Calculated properties

According to DFT-PBEsol, a periodically ordered alloy containing 1 Sb_Si per 16 Si lattice sites in Si [Fd-3m] (neutral Si15Sb supercell, space group F-43m, (111)[11-2] shear, all other stress components relaxed) has a true shear stress at a shear strain of 1.4% of 0.45 GPa, a true shear stress at a shear strain of 3.5% of 1.08 GPa, a true shear stress at a shear strain of 7% of 1.80 GPa, a true shear stress at a shear strain of 10.5% of 2.47 GPa, a true shear stress at a shear strain of 14% of 3.33 GPa and a true shear stress at a shear strain of 17.5% of 4.22 GPa.
At the CCSD(T)//PBE0-D3(BJ) level, the gas-phase reaction WHBr4 → WBr3 + HBr (remark: not checked against measurements) shows a reaction enthalpy ΔH_r at T = 298 K of 136.3 kJ/mol.
According to r2SCAN-D4/SMD//B3LYP-D4, the aqueous cleavage of the B-O bond of [B(OH)3-OSiH3]⁻ (a cluster model of borosilicate glass) by water (3 further explicit waters, in pure water, dissociative path) (remark: this method missed its lab check; the change with temperature is unreliable) has a log10 of the reaction rate per bond in 1/s from the Eyring equation for pure water at 80 °C of 7.5 and a log10 of the reaction rate per bond in 1/s from the Eyring equation for pure water at 160 °C of 7.1.
At the RPBE//r2SCAN+rVV10 level, the reaction Al(CH3)3(g) + H* → Al(CH3)2* + CH4(g) (exchange with a surface group; the molecule's C atom bonds to the surface group's H atom, and the rest of the molecule stays on the surface) at a surface P atom on H-covered GaP(001)-2×2 (one H on each dimer, 1.18 nm² cell) (remark: not checked against measurements) shows an E_a (relative to the adsorbed state) of 0.64 eV, an apparent barrier referenced to separated reactants of 0.57 eV and a reverse barrier height with respect to the products in their adsorbed state of 0.94 eV.
According to DFT-PBEsol, polar orthorhombic (Pca21) Hf0.5Zr0.5O2 with Mg on 3.12% of the cation sites and compensating vacancies on 1.56% of the O sites (clamped to the polar phase's (001) plane at 0% biaxial strain, in its own lowest orientation, one quasi-random Zr16Hf15MgO63 cell) (remark: not checked against measurements) has a calculated electronic band gap (counting any defect levels) of 3.7 eV.
According to scalar-relativistic Hartree-Fock, a free pair of neutral fluorine and neon atoms (head-on impact, CM-frame energies, lowest electronic state obtained) (remark: not checked against measurements) has an internuclear separation at closest approach for E = 1000 eV of 0.2948 angstrom and an internuclear separation at closest approach for E = 3000 eV of 0.166 angstrom.
According to PBEsol ΔSCF on r2SCAN+rVV10 geometries, a C atom (in C3H7Cl2Si; bonded to 3 H and C) of reacted Si(nPr)Cl3 (split into C3H7Cl2Si (on O) and Cl (on Mo)) on O-covered Mo(110) (0.50 ML, threefold sites, 2×1) (surface concentration Γ = 0.89 nm⁻²) (remark: its lab check passed, but had no case like this; other products may be lower) has an E_B(C 1s) (E_F = 0, calibrated to one experimental line) of 284.49 eV.
At the LDA on r2SCAN+rVV10 geometries level, a free-standing (10-10) film of 6 cation layers cut from wurtzite (P63mc) ZnO (2×1 cell, with 1 × (3 O replaced by 2 N) on each face per 34 Å² cell) (remark: not checked against measurements) shows a surface energy per unit area (mean of both faces, relative to the crystal and free NH3 and H2O at 0 K) of 3.1 J m⁻², an energy relative to the bulk wurtzite (P63mc) phase and free NH3 and H2O at 0 K of 535.1 meV per cation, a net energy cost per swap of 3 O in the bare film for 2 N, supplied by NH3 with loss of H2O (negative if downhill) of 4.043 eV and an absolute vacuum-level difference between the two surfaces of 0.01 eV.
According to DFT-r2SCAN, a free-standing (100) slab, 0.63 nm thick, of W [Im-3m] (4-layer slab at 300 K, current in the [001] direction) (remark: not checked against measurements; magnetic here, unlike the bulk, perhaps spuriously; functionals differ widely on its moments) has a ballistic-limit G/W of 7.60 G₀/nm, an area-normalized ballistic conductance of 0.928 ×10¹⁵ S/m², an area-normalized ballistic conductance relative to bulk of 1.06, a (σ/τ)/(σ/τ)_bulk at equal constant τ of 0.586 and a majority-spin fraction of the ballistic conductance of 48 %.
At the rev-vdW-DF2 with spin-orbit coupling level, an AbA BcB CaC van der Waals homostructure of 3 WS2 layers (stacking order: bottom → top, anions: uppercase) (remark: not checked against measurements) shows a CBM weight on layer 2 from the bottom of 43 % and a CBM weight on layer 3 from the bottom of 14 %.
At the PBE0-D3(BJ) level, gaseous In(NMe2)2 shows a dipole moment of 0.01 D, a HOMO level of -5.43 eV, a calculated frontier orbital energy gap of 2.42 eV, a ZPE of 422.8 kJ/mol, a standard molar entropy at 298 K of 440 J/(mol K) and a harmonic ν̃ of the most intense IR band of 2954 cm^-1.
According to RPBE on rescaled r2SCAN geometries, an extra O atom in amorphous Ti35Si22N43 (in one cell, at the highest saddle of the easiest endless path, with nearby atoms Si 1.83, Ti 1.94, Ti 2.04, Ti 2.13 Å away, without zero-point energy) (remark: not checked against measurements; for H in metallic glasses such barriers are mostly above the measured ones; a learned potential made the glass) has an E_a,perm (per atom, vs. triplet O2 gas) of -1.40 eV and an energy barrier to diffusion E_diff of 1.84 eV.
According to B2GP-PLYP-D3(BJ)//ωB97X-D3(BJ), the gas-phase dissociation WO2Br2 → WOBr2 + O (remark: not checked against measurements; a ground state's spin is unsure) has a 0 K bond dissociation energy of 7.31 eV.
At the r2SCAN with HSE06 band edges level, silicon in an interstitial position in AlAs (aluminum arsenide) (under the most favourable growth conditions for the dopant, Δμ_Si = 0 eV relative to the elemental phase) (remark: a lower state may be missing; not checked against measurements) shows a charge-state +2 formation energy (E_F at the VB maximum) of 1.83 eV, a charge-state +1 formation energy (E_F at the VB maximum) of 3.08 eV, a charge-state 0 formation energy (E_F at the VB maximum) of 4.42 eV, a charge-state -1 formation energy (E_F at the VB maximum) of 6.40 eV, a charge-state -2 formation energy (E_F at the VB maximum) of 8.50 eV and an E_form (E_F at midgap) of 3.92 eV.
According to HSE06 ΔSCF on r2SCAN geometries, an O atom (neighbours Ga at 1.87 Å (which has 4 O), Zn at 1.88 Å (3 O), Zn at 1.91 Å (4 O); 2.86 Å from the defect) at an O vacancy (charge +2; the missing O was bonded to 2 In and 2 Zn; nearest metals In at 2.4 Å, Zn at 2.5 Å, Zn at 2.5 Å, In at 2.7 Å and Zn at 3.0 Å) in In-Ga-Zn oxide (amorphous, 5:1:3 metal atomic ratio) (remark: not checked against measurements; a learned potential made the glass; without the cell's charged background, about 0.2 eV higher per unit of positive charge) has an O 1s binding energy relative to the average for oxygen in the defect-free film of 0.37 eV.
According to TASK on r2SCAN geometries, InP (F-43m) with C replacing 1.56% of the P atoms (3.1×10²⁰ cm⁻³) (periodically arranged neutral impurities, cell dimensions from r2SCAN+rVV10 for the undoped crystal, no spin-orbit interaction) (remark: not checked against measurements) has a valence band maximum minus Fermi energy for the pristine crystal with an equal number of holes in the rigid-band picture of 0.116 eV and a Fermi-level DOS of the undoped crystal in the rigid-band approximation (RBA) at the same hole density p of 4e+21 per eV per cm³.